Computed values

Within hybrid DFT (HSE06), the point defect Ni$_\text{Ta}$ in glassy Ta–O (28.6 at.% Ta and 71.4 at.% O) (remark: this method failed its lab check; a learned potential made the glass; the carrier often lies away from the defect; often metastable) is found to have a standard deviation of the thermodynamic transition level ε(-3/-4) with respect to the VBM, over sites of 0.35 eV.